First-principles data

According to r²SCAN, AlScSi [Pnma] has a calculated electronic band gap of 0.00 eV. At the HSE06 level, Cs2NiSnF6 [Fm-3m] shows a band gap narrowing due to parallel spin alignment (HSE06) of 0.39 eV and a HSE06 electronic gap with all magnetic moments aligned parallel of 4.23 eV. According to r²SCAN, AlLi$_{3}$B$_{2}$C$_{2}$ [P3m1] has a mass per unit volume of 2.02 g/cm^3, a decomposition energy (negative if stable) of 42 meV/atom, a cohesive energy of the solid of 4.83 eV per atom and a density of states at the Fermi energy of 0.11 per eV per atom. According to PBEsol+U+V, FeCsBr$_{2}$F [I4/mmm] (element: Fe) has an average linear-response Hubbard U of 5.72 eV, a mean linear-response V (metal–ligand) of 0.15 eV and a d-orbital contribution to the valence band maximum from PBEsol+U+V of 11 %.